Within r²SCAN+rVV10, C12H22CaO14 (C2) is found to have a K/μ of 1.97, a longitudinal elastic wave velocity (v_l) of 4.91 km s⁻¹, a transverse sound velocity of 2.70 km s⁻¹, an average sound velocity of 3.01 km s⁻¹, a Debye temp. of 447 K and a κ_ph,min of 1.4 W m⁻¹ K⁻¹.
HfZrAuZn (Amm2) was studied in r2SCAN, where its L* value equals 75, its a* coordinate in CIELAB color space equals 3, its CIE 1976 b* coordinate equals 6 and its C* equals 6.
Ti6FeRh (I4/mmm) was studied in r2SCAN, where its N_3d(E_F) of Ti in states/(eV·Ti atom) equals 1.17, its N_3d(E_F) of Fe in states/(eV·Fe atom) equals 0.58 and its N_4d(E_F) of Rh in states/(eV·Rh atom) equals 0.29.
Ta2Ru3In (P4/mmm) was studied in r2SCAN, where its (ρλ)_max (worst transport axis) equals 143 ×10⁻¹⁶ Ω m² and its charge-current spin polarization P_j equals 15 %.
Within r²SCAN+rVV10, the Mössbauer signal from 121Sb nuclei in Cs2SrInSb2 (Ibam) is found to have a Sb Mössbauer isomer shift with respect to InSb of 0.39 mm/s, a nuclear quadrupole coupling constant of antimony of 9.83 mm/s, a V_zz at the Sb nucleus of -22.4 ×10²¹ V/m² and a (V_xx − V_yy)/V_zz at the Sb site of 0.89.
Within r²SCAN+rVV10, C12H19N3O2 (P-1) is found to have a modulus of rigidity of 7.3 GPa, an elastic modulus of 18.1 GPa, a transverse contraction ratio of 0.25, a mass density of 1.35 g/cc, a hydrostatic bulk modulus of 11.0 GPa and an elastic anisotropy (universal index) of 1.9.
Within HSE06, KNaCaSn (F-43m) is found to have a calculated minimum direct energy gap of 1.48 eV, a calculated band-gap energy (incl. SOC) of 0.99 eV and a calculated E_g^dir (with SOC) of 1.38 eV.
Y5IrS4 (I4/mmm) was studied in r2SCAN, where its N_4d(E_F) of Y in states/(eV·Y atom) equals 0.64, its N_5d(E_F) of Ir in states/(eV·Ir atom) equals 0.21 and its N_3p(E_F) of S in states/(eV·S atom) equals 0.057.
SrWON2 (Pca21) was studied in r²SCAN shifted to the HSE06 gap, where its long-wavelength refractive index equals 2.72, its ion-clamped dielectric constant equals 7.42, its real refractive index (589 nm) equals 3.08, its double refraction at long wavelengths equals 0.178, its birefringence (λ = 589 nm) equals 0.636 and its photon energy at which the direct absorption coefficient reaches 1 μm⁻¹ equals 2.30 eV.
C10H10Cl4MnN2 (C2/c) was studied in r²SCAN+rVV10, where its n(N 2p) per atom summed over filled states equals 2.9, its occupied N 2p band centre relative to the VBM equals -7.79 eV, its n(H 1s) per atom summed over filled states equals 0.6, its occupied H 1s band centre relative to the VBM equals -7.51 eV, its n(Mn 3d) per atom summed over filled states equals 5.2 and its occupied Mn 3d band centre relative to the VBM equals -1.90 eV.
Within r2SCAN, Co3Si (P63/mmc) is found to have a stiffness coefficient c11 of 370 GPa, a stiffness coefficient c12 of 178 GPa, a stiffness coefficient c13 of 122 GPa, a stiffness coefficient c33 of 372 GPa and a stiffness coefficient c44 of 48.4 GPa.
C4H8Br2CdN8 (P21/c) was studied in r²SCAN + spin-orbit coupling, where its VB spin splitting equals 0.00 meV, its k-linear spin-splitting coefficient of the valence band equals 0.00 eV Å, its SOC-induced conduction-band spin splitting equals 0.00 meV and its linear spin-splitting coefficient of the conduction band equals 0.00 eV Å.